DFT results

Crystal, System, Method, Remark, ΔE_ads for the molecularly adsorbed state (negative = stable) [eV]
amorphous HfO2 surface with an OH density of 6.7 nm⁻², "tetrakis(ethylmethylamido)hafnium adsorbed on a full inhibitor layer of acetic acid (bound by AcOH + OH* → C2H3O2* + H2O; 6.7 per nm²), 1.19 nm² of surface per supercell", optB88-vdW//r2SCAN+rVV10, not checked against measurements; one patch of a glass that a learned potential made, -1.29